First-principles data

r2SCAN+U run on Mg2NiO3 (C2/m), (131) surface, ending in Mg2NiO3 over Mg2NiO3 finished: surface energy σ = 1.11 J m-2
HSE06 run on V₃BiSr₂O₁₁ (P1̄), substitutional tin impurity at the bismuth site finished: (+/0) donor level above the valence band = 2.96 eV, (+/0) donor level below the conduction band = 1.08 eV
r2SCAN run on (010) 6H-perovskite CaBa₃Sb₂O₉ surface, terminated by Ba₂O₂ (out of Ba₂Sb₂O₂), with 2 O, 2 Sb (out of Ba₂Sb₂O₂) and 4 O beneath, from the bulk band edges finished: conduction band minimum below the vacuum level = 0.64 eV
HSE06 run on CdClF (R3̄m) finished: computed band gap of the monolayer = 4.84 eV
r2SCAN run on (401̄) Sn₂Cu₂Eu surface (C2/m), Cu-terminated, with EuSn₂ beneath finished: E_vac − EF = 3.93 eV
r2SCAN with HSE06 band edges run on BaAl₂O₇B₂ (R32), substitutional potassium impurity at the barium site, at the allowed chemical potentials that minimize its formation energy (remark: further charges may be stable) finished: defect formation energy of the 0 charge state for EF at the valence band edge = 1.73 eV, defect formation energy of the -1 charge state for EF at the valence band edge = 3.25 eV
HSE06 run on (010) UCaBa₂O₆ surface (P2₁/c), O-terminated, with O and Ba₂CaUO₂ beneath, from the bulk band edges finished: conduction band minimum below the vacuum level = 2.51 eV
r2SCAN+U run on Co3Cr4(PO4)6 (P-1), (010) surface, ending in CrO3 over P, from the bulk band edges finished: E_vac − E_VBM = 6.92 eV
r2SCAN+rVV10 with HSE06 band edges run on Ba2CaTe3 (P-3m1), Li on Ca's site, in the growth that favours it most (remark: further charges may be stable) finished: E_form (EF at midgap) = 0.39 eV
r2SCAN with HSE06 band edges run on Nb₂Ca₄O₉ (P2₁/c), oxygen vacancy, site multiplicity 4, Wyckoff letter e, coordinates 0.15 0.67 0.6 (remark: further charges may be stable; By its imaginary polar vibration the perfect crystal would distort at 0 K, and these numbers are for the undistorted form) finished: emission bandwidth at room temperature for hole capture by a center of charge +1 = 0.68 eV
r2SCAN run on (100) holmium(III) phosphate surface (I4₁/amd), O-terminated, with HoPO₂ beneath, from the bulk band edges (remark: 4f levels left out) finished: conduction band minimum below the vacuum level = 1.16 eV
HSE06 run on (110) AlCu₂BSe₄ surface (I4̄), CuBSe₂-terminated, with Se beneath, from the bulk band edges finished: conduction band minimum below the vacuum level = 3.16 eV
r2SCAN+rVV10 run on (100) Cd₂HgTe₂Se surface (Cmc2₁), Cd-terminated, with Te beneath, from the bulk band edges finished: E_vac − E_VBM = 5.42 eV
r2SCAN run on (LaₓGd₁₋ₓ)₂O₃ (x = 0.25) (Ia3̄), substitutionally disordered alloy finished: mean La–O NN distance = 2.42 Å, mean Gd–O NN distance = 2.33 Å
r2SCAN+rVV10 with HSE06 band edges run on Ge₂SeS (Pmc2₁), substitutional nitrogen impurity at the selenium site (remark: further charges may be stable) finished: unpaired-electron count n_unp at a net charge of 0 = 1, unpaired-electron count n_unp at a net charge of -1 = 0.00
r2SCAN with HSE06 band edges run on AgInS₂O₈ (C2/m), substitutional carbon impurity at the oxygen site, crystallographic site 4i, (x, y, z) = (0.25, 0, 0.44) finished: (2+/+) double donor level above the valence band = 1.44 eV, (2+/+) double donor level below the conduction band = 2.87 eV, (+/0) donor level above the valence band = 1.52 eV, (+/0) donor level below the conduction band = 2.79 eV, (0/-) acceptor level above the valence band = 3.05 eV, (0/-) acceptor level below the conduction band = 1.26 eV